Simulation summary

When Sr3Ce3NpN8 (R-3m) is calculated with r²SCAN, the mean electron effective mass is 24.00 electron masses.
We ran r²SCAN on NaBa4B10O18ClF2 (P21/c) and found that its mean electron effective mass is 0.84 electron masses.
We ran r²SCAN+rVV10 on Cs2Sc2PaSe6 (C2/m) and found that its mean electron effective mass is 1.30 electron masses.
We ran r²SCAN+rVV10 on Tl3Tm3US8 (R-3m) and found that its mean electron effective mass is 3.80 electron masses.